First-principles data

α-cristobalite SiO2(101) with 4.9 single silanols per nm², O atom (in C9H23Al2O2; bonded to C and 2 Al; one of 2 alike) of the adsorbed product of the step O-SiMe3* + [AlMe2(OiPr)]2 → O-Al2Me3(OiPr)2* + SiMe4 (earlier: SiMe3(NMe2) binds at O-H and loses NMe2 as HNMe2), coverage 0.61 per nm²; r2SCAN on r2SCAN+rVV10 geometries (remark: the product may have lower forms); ground-state Bader charge of O -1.46 e; Bader charge on core-ionised O, counting the hole's positive charge -0.84 e; increase in the adsorbate's Bader electron population with the core hole (an overestimate of the charge transfer) 0.07
monoclinic hafnium oxide (No. 14), silver-on-hafnium substitution, in the q = -1 charge state; DFT-r2SCAN; O Bader charge averaged over 2 atoms of the type with the lower signed value among 2 types 2.0 Å from the defect center -1.19 e; O Bader charge averaged over 2 atoms of the type with the higher signed value among 2 types 2.0 Å from the defect center -1.11 e; Bader charge on a single O atom at 2.8 Å from the defect centre -1.23 e; Bader charge on a single O atom at 2.9 Å from the defect centre -1.29 e; Bader charge on a single O atom at 3.0 Å from the defect centre -1.31 e; Bader charge on a single Hf atom at 3.0 Å from the defect centre 2.64 e
sapphire (alumina), tin-on-aluminum substitution, charge +1, atom: O with 3 Al at 1.85 to 2.02 Å and 1 Sn at 1.97 Å, 2.0 Å from the defect; DFT-r2SCAN; ground-state Bader charge of O -1.53 e; shift in the QTAIM atomic charge of O from its value in the defect-free crystal 0.14 e
a-InGaZnO4 functionalized with OH at 6.9 groups/nm², surface O atom (bonded to H and Ga, and to Si of the adsorbate; donating an H bond to O; 0.3 Å above the adsorbate-free surface's top heavy atom) beside intact adsorbed SiMe3Cl, 0.86 nm⁻² coverage; r2SCAN on r2SCAN+rVV10 geometries (remark: one small patch, and a learned potential made the glass; the surface is metastable, as it has a lower form; partly dissociated, with a bond stretched by over 18%; at best metastable, as a reacted form is lower); ground-state Bader charge of O -1.44 e; Bader charge on core-ionised O, counting the hole's positive charge -0.90 e
monoclinic zirconia (No. 14), fluorine-on-oxygen substitution, q = +1, 3-fold coordinated O site, host O–Zr bond lengths 2.05–2.16 Å; DFT-r2SCAN; Bader charge on a single O atom at 4.1 Å from the defect centre -1.35 e; average Bader charge of 2 O atoms 4.3 Å from the defect center -1.35 e